compound, system, theory, remark, result
"OH-covered SiO₂ (0001) surface (α-quartz model) with 9.7 silanediol-type hydroxyls per nm², counted as OH", "etch step (*O)Si(OH)3 + HCOOH(g) → *OH + Si(OCHO)(OH)3(g) (HCOOH breaking the last Si-O back bond; once the site has reacted with 1 H2O), 1.44 nm² surface cell", rev-vdW-DF2//r2SCAN+rVV10, r2SCAN+rVV10 missed its lab check on barriers, activation barrier (from the adsorbed state) 2.27 eV; transition-state energy (relative to the separated reactants) 1.53 eV; reverse barrier (from the adsorbed products) 1.75 eV
Si(111) with one F on each top Si atom, "etch step (*Si)3SiF + HF(g) → (*Si)2SiF2 + *SiH (HF breaking the Si-Si back bond), 1.15 nm² surface cell", ωB97M-V//r2SCAN+rVV10, r2SCAN+rVV10 missed its lab check on barriers, activation barrier (from the adsorbed state) 1.76 eV; transition-state energy (relative to the separated reactants) 1.63 eV; reverse barrier 2.20 eV; overall barrier (largest rise from any state to a later one) 1.76 eV